First-principles data

According to vdW-DF-cx, NbCo6Ge4Si2 (space group P-6m2) has an E_form of -0.37 eV per atom. According to SevenNet-l3i5 (machine-learned potential), TaSbS5 (space group Cmcm) has an E_form of -0.12 eV per atom.